Computed values

- C28H26N4O6 (P-1): r2SCAN+rVV10 electron density-of-states effective mass 5.1 m0, effective density of states in the conduction band at 300 K 2.9e+20 cm⁻³, spacing of the two lowest CBs 0.53 eV, hole effective mass m_h* 4.0 m0, effective hole mass for density of states calculations 7.3 m0, N_V (300 K) 4.9e+20 cm⁻³